DFT results

r2SCAN gives CsSc2SbTe2 (P-3m1) a density of 5.13 g/cm³ and a cohesive energy of 3.98 eV/atom. r2SCAN gives Cd2CoTeO6 (P2_1/c) a density of 7.30 g/cm³, an energy above competing phases of 51 meV/atom and a cohesive energy of 3.87 eV/atom. r2SCAN predicts that Re3BC (Cmcm) has a net moment of 0.00 μB/atom. r2SCAN gives NiIr3Si4 (P2_1/m) a net moment of 0.00 μB/atom. r2SCAN predicts that Hf2TaPbB4 (Immm) has a net moment of 0.00 μB/atom. a calculation of effective masses (r²SCAN on HSE06's structure, without spin-orbit coupling) predicts that KBaSnTaO6 (F-43m) has a density-of-states mass of the electrons of 0.82 mₑ, a density-of-states mass of the holes of 7.26 mₑ, a mean hole mass of 2.07 mₑ, an electrons' least distance to the next band, among the states near their edge of 0.38 eV, an electron mass in the lightest direction of 0.40 mₑ and an electron mass in the heaviest direction of 0.40 mₑ. HSE06 gives Ba3GaN3 (P6_3/m) a calculated least direct gap of 1.29 eV. r2SCAN gives Nb2VO3 (P4/mmm) a largest atomic moment of 1.30 μB, a magnetisation of 0.00 T, a size of the spin polarisation at Fermi level of 0.00 % and a lead of parallel spins over the best other order of -4 meV per magnetic atom. r²SCAN+rVV10 gives CsIn2AsSe2 (P-4m2) (elements: metals) an energy of the cheapest swap of two unlike atoms of 3.51 eV. DD-r²SCANH with spin-orbit coupling gives CuAu2NbSe4 (P-42m) an excess of the least direct gap over the band gap by DD-r2SCANH of 0.42 eV. r²SCAN+rVV10 predicts that Pd3S8 (R-3) has a net moment of 0.00 μB/atom. r2SCAN gives the (011) surface of RbNbTeO6 (Imma) (remark: may be polar) a surface energy of 1.09 J/m2. HSE06 predicts that Cs16Ag7Bi8InBr48 (R-3) has an energy of formation of -1.25 eV/atom. r2SCAN predicts that Co8Ga7Ge5 (P3m1) has a bulk modulus of 164 GPa. r²SCAN+rVV10 predicts that a (010)-oriented surface of CsCuSnO3 (C2/c) has a semilocal ionisation energy of 2.78 eV and a semilocal electron affinity of 1.69 eV. r2SCAN gives the (10-10) surface of TaMoN2 (P63/mmc) a work function of 4.73 eV.